| compound | system | functional | interatomic distance of the newly created Ge-Ge bond in the reaction product [Å] | new H-Ge bond length in the product [Å] |
|---|---|---|---|---|
| otherwise H-passivated Si(001)-2×1 surface with rebonded SB steps | reaction GeH4(g) → GeH3* + H* (dissociative adsorption) at two neighbouring rebonded atoms at a step's foot (bare Ge and bare Ge), slab model with a 4.73 nm² lateral cell | r2SCAN+rVV10 | 2.42 | 1.54 |
| unpassivated, adsorbate-free Ge(001) surface, 2×1 | reaction Ge2H6(g) → Ge2H5* + H* (dissociative adsorption) at neighbouring atoms of two dimers in one row (bare Ge and bare Ge), slab model with a 2.56 nm² lateral cell | r2SCAN+rVV10 | 2.43 | 1.55 |